First-principles data

[DFT (r2SCAN)] CuMn2WN4 in I-4: magnetic moment per atom = 0.09 μ_B/atom
[r²SCAN+rVV10] cobalt manganese selenide Co₃MnSe₄ in P4̄m2: mass per unit volume = 5.25 g/cm3, formation energy ΔEcp relative to the most competing phases = 41 meV atom⁻¹, cohesive energy per atom = 4.07 eV per atom
[DFT (r2SCAN)] ScGe₃N₅ in P6₃/mmc: calculated Eg (direct) = 1.65 eV
[DFT (r2SCAN)] lanthanum tantalum technetium oxide LaTaTcO₆ in C2/m: magnetic moment per atom = 0.00 μ_B/atom
[r²SCAN+U] MoO in P-4m2: formation energy per atom = -1.18 eV per atom
[r²SCAN+U] calcium molybdenum oxide CaMo₂O₄ in Fd3̄m: calculated Eg = 3.03 eV
[DFT (r2SCAN)] copper niobium oxide Cu₃NbO₆ in Ia3̄: compression modulus = 180 GPa
[DFT (r2SCAN)] calcium hafnium arsenide Ca₄HfAs₄ in Pnma: mass per unit volume = 4.39 g/cm3, cohesive energy per atom = 4.16 eV per atom, DOS(EF) = 0.192 per eV per atom